Computed values

According to PBE+D3(BJ), a 2D sheet of PtTe (space group R-3m, No. 166) (3-layer-thick film) has a cleavage energy Ecl of 0.98 J m-2.
At the MACE-MPA-0+D3(BJ) (machine-learned potential) level, a 2D sheet of W3S4Se2 (space group Cm, No. 8) (2-layer-thick film) shows a cleavage energy Ecl of 0.52 J m-2.
According to PBE+D3(BJ), a 2D sheet of NbSSe (space group P6_3mc, No. 186) (number of layers: 1) has a cleavage energy Ecl of 0.54 J m-2.
According to r²SCAN+rVV10, a 2D sheet of Ge2Sb2S5 (space group P-3m1, No. 164) (number of layers: 1) has a cleavage energy Ecl of 0.30 J m-2.
At the r²SCAN+D3(BJ) level, a 2D sheet of Bi5SbTe9 (space group Cm, No. 8) (2-layer-thick film) shows a cleavage energy Ecl of 0.31 J m-2.
At the PBE+D3(BJ) level, a 2D sheet of CdI2-type PtSe2 (number of layers: 1) shows a cleavage energy Ecl of 0.65 J m-2.
According to r²SCAN+D4, a 2D sheet of Sb2Se3 (space group Pnma, No. 62) (2-layer-thick film) has a cleavage energy Ecl of 0.37 J m-2.
At the LDA level, a 2D sheet of IrTiBr6 (space group C2, No. 5) (number of layers: 1) shows a cleavage energy Ecl of 0.23 J m-2.
According to vdW-DF-cx, a 2D sheet of In4TeSeS2 (space group Cm, No. 8) (number of layers: 1) has a cleavage energy Ecl of 0.29 J m-2.
According to rev-vdW-DF2, a 2D sheet of H4CdZnO4 (space group P2/m, No. 10) (2-layer-thick film) has a cleavage energy Ecl of 0.49 J m-2.
According to rev-vdW-DF2, a 2D sheet of C (space group R-3m, No. 166) (number of layers: 1) has a cleavage energy Ecl of 0.33 J m-2.
According to LDA, a sheet of α-SnO (space group P4/nmm) (3 layers) has a cleavage energy Ecl of 0.49 J m-2.
At the PBE+D3(BJ) level, a 2D sheet of MoSTe (space group R3m, No. 160) (2-layer-thick film) shows a cleavage energy Ecl of 0.80 J m-2.
According to r²SCAN+rVV10, a sheet of Ge2Sb2Se5 (space group P-3m1) (1 layer) has a cleavage energy Ecl of 0.31 J m-2.
At the r²SCAN+D3(BJ) level, a 2D sheet of monoclinic InSe (number of layers: 1) shows a cleavage energy Ecl of 0.37 J m-2.
At the PBE+D3(BJ) level, a 2D sheet of As2Te3 (space group C2/m, No. 12) (2-layer-thick film) shows a cleavage energy Ecl of 0.62 J m-2.
According to rev-vdW-DF2, a sheet of PbSnO2 (space group P4/nmm) (4 layers) has a cleavage energy Ecl of 0.40 J m-2.
According to PET-MAD-S 1.6+D3(BJ) (machine-learned potential), a 2D sheet of PtSnS4 (space group C2/m, No. 12) (2-layer-thick film) has a cleavage energy Ecl of 0.36 J m-2.
At the LDA level, a 2D sheet of Zr2N2ClBr (space group R3m, No. 160) (3-layer-thick film) shows a cleavage energy Ecl of 0.16 J m-2.
According to PBE+D3(BJ), a 2D sheet of GaS (space group R-3m, No. 166) (2-layer-thick film) has a cleavage energy Ecl of 0.29 J m-2.
According to optB88-vdW, a 2D sheet of epsilon-MoO3 (2-layer-thick film) has a cleavage energy Ecl of 0.47 J m-2.
According to CHGNet 0.3.0+D3(BJ) (machine-learned potential), a sheet of MnBi2Se2Te2 (space group R-3m) (2 layers) has a cleavage energy Ecl of 0.35 J m-2.
According to PBE+D3(BJ), a 2D sheet of 4H-SnS2 (2-layer-thick film) has a cleavage energy Ecl of 0.33 J m-2.
According to r²SCAN+D3(BJ), a sheet of vulcanite CuTe (space group Pmmn) (2 layers) (remark: doubtful) has a cleavage energy Ecl of 0.52 J m-2.